MACE-MPA-0 (machine-learned potential) run on AgCu2SbTe4 in I-42m, tetragonal, +1.5% biaxial strain in the (110) plane finished: volume = 30.9 Å³ per atom
SOGGA run on BeCu2GeSe4 in I-42m, tetragonal finished: volume = 19.8 Å³ per atom